Simulation summary

Boltzmann equation in the hybrid HSE06 run on HfCuTlS3 (Cmcm) finished: mean relative phonon linewidth at 300 K (HSE06) = 8.6 %
Boltzmann equation in r²SCAN run on CdCs2Te2 (Ibam) finished: fraction of the phonon thermal conductivity carried by interband tunneling at 300 K (r2SCAN BTE) = 12.89 %, lattice thermal conductivity anisotropy ratio κ_max/κ_min at 300 K (BTE, r2SCAN) = 2.23, minimum principal component of κ_ph(300 K) from the BTE at the r²SCAN level = 0.36 W m-1 K-1, ⟨Γ/ω⟩ (phonon BTE, r2SCAN, 300 K) = 3.98 %, average κ_L (r2SCAN, 300 K) = 0.534 W m-1 K-1
DFT (r2SCAN) run on In4IrCa(101) (Pmma) finished: electron work function = 3.8 eV
r²SCAN+rVV10 run on ordered Mg0.75Zn0.25Te (I-42m), temperature: 300 finished: maximum directional lattice thermal conductivity at 300 K from the Boltzmann transport equation with r2SCAN = 11.08 W m-1 K-1, Tr(κ_L)/3 of the isotopically pure material at 300 K (BTE, r2SCAN functional) = 11.37 W m-1 K-1, fractional four-phonon contribution to the inverse lifetime of heat-carrying phonons at 300 K from Boltzmann transport theory at the r2SCAN level = 18.7 %, phonon mean free path at which the normalized cumulative κ_L reaches 0.5 (BTE with r2SCAN, T = 300 K) = 224.9 nm, lattice thermal conductivity κ_a at 300 K from r2SCAN BTE calculations = 11.08 W m-1 K-1, r2SCAN lattice thermal conductivity κ_L in the b direction at 300 K from the phonon Boltzmann equation = 11.08 W m-1 K-1
r²SCAN+U run on Mn5V4O12 (C2/c) finished: bulk modulus B = 168 GPa
r²SCAN+U with independent particles and r²SCAN+U's gap, where absorption reaches 1 per μm run on FeTi2O5 (Cmcm) (remark: by direct transitions alone, 0.10 eV above the indirect gap) finished: photon energy at which the absorption coefficient reaches 1 μm⁻¹ = 1.56 eV
DFT (r2SCAN) run on B2 AgSc(211) (Pm-3m) finished: electron work function = 3.4 eV
DFT (r2SCAN) run on PtMo5Nb6 (Immm) finished: bulk resistivity times mean free path, ρ_0λ = 13.8 10⁻¹⁶ Ω m², minimum ρλ over the transport axes = 11.9 10⁻¹⁶ Ω m², ρλ figure of merit along the least favorable axis = 15.4 10⁻¹⁶ Ω m², spin polarization P of the electric current (P < 0 for minority spin) = 0.00 %
r²SCAN's harmonic phonons, and in part a learned potential's expansion of a structure that it relaxed and DFT didn't run on chalcopyrite-type zinc tin diphosphide finished: band gap shift due to zero-point motion, with phonons from r2SCAN = -75 meV, ΔE_g(300 K) vs. the clamped-nuclei gap (r²SCAN phonons) = -148 meV, rate of band-gap change with temperature around 300 K, using r2SCAN lattice dynamics = -0.375 meV/K
hybrid DFT (HSE06) run on DyPSe4 (P-1) finished: D_calc = 4.53 g/cc, energy relative to competing phases = -53 meV/atom
DFT (r2SCAN) run on Sc2ZrN3 (P-3m1) finished: modulus of rigidity (G) = 174 GPa, elastic modulus = 416 GPa
Boltzmann equation in r²SCAN+U run on wolframite-type MgWO4 (P2/c) finished: coherence fraction κ_C/κ_L at 300 K (r2SCAN+U, BTE) = 4.40 %, lattice thermal conductivity anisotropy κ_max/κ_min at 300 K (r2SCAN+U, BTE) = 1.90, lattice thermal conductivity along the least conductive direction at 300 K (BTE, r2SCAN+U) = 5.56 W m-1 K-1, average phonon linewidth-to-frequency ratio at 300 K from the Boltzmann transport equation with r2SCAN+U = 1.55 %, directionally averaged κ_L at 300 K (BTE, r2SCAN+U) = 7.74 W m-1 K-1
DFT (r2SCAN) run on InAg2BS4 (I-4) finished: modulus of rigidity (G) = 18 GPa, elastic modulus = 49 GPa
G₀W₀@r²SCAN run on chalcopyrite SnMgAs2 (I-42d) finished: G0W0 Fermi surface complexity factor for electrons = 0.9, smallest principal electron effective mass (G₀W₀) = 0.10 m₀, G₀W₀ conduction-band effective mass in the heavy-mass direction = 0.10 m₀, assured electron Fermi-surface complexity factor N_v*K* at the G₀W₀ level = 0.9, assured m*_DOS,e (G₀W₀) = 0.10 m₀
DD-r²SCANH with spin-orbit coupling run on SrWN3 (P21/c) finished: theoretical band-gap energy = 1.9 eV
Boltzmann equation in r²SCAN+U run on Ni2MnTi3P6O24 (R3) finished: coherence fraction κ_C/κ_L at 300 K (r2SCAN+U, BTE) = 28.55 %, average phonon linewidth-to-frequency ratio at 300 K from the Boltzmann transport equation with r2SCAN+U = 2.75 %
DFT (r2SCAN) run on calcium ferrate(VI) (I4_1/a), (112) surface finished: E_surf = 1.0 J m⁻²
DFT (r2SCAN) run on HfPtAl (P-62m) finished: bulk modulus B = 175 GPa
DFT (r2SCAN) run on V-phase Ni4Ti4Si7 finished: bulk modulus B = 184 GPa
hybrid DFT (HSE06) run on Al2Sr2O5 (Pbca) finished: E_form = -3.1 eV per atom
HSEsol run on ordered CaSe0.8S0.2 (I-4m2) finished: net magnetic moment μ = 0.0 Bohr magnetons per atom
Boltzmann equation in PET-OMat, on a structure that the potential relaxed and DFT didn't run on MoY3O6 (Ia-3), temperature: 300 (remark: without scattering by spins) finished: MLIP-based phonon thermal conductivity in the b direction at 300 K from Boltzmann transport theory = 14.03 W m-1 K-1, κ_ph ∥ c (300 K, BTE, ML potential) = 14.03 W m-1 K-1
G0W0 with spin-orbit coupling run on In3PTe3 (Pmn2_1) finished: theoretical band-gap energy = 0.7 eV
DFT (r2SCAN) run on Fe2CsAs2 (I4/mmm) finished: average volume per atom = 24 Å³ per atom